First-principles data

With r²SCAN, we obtain for the (011) LaP7 surface (space group P2_1/c) (terminated by half a layer of P, with 2 P and LaP2 beneath) an outer atoms move out from slab middle (P) of -0.44 Å.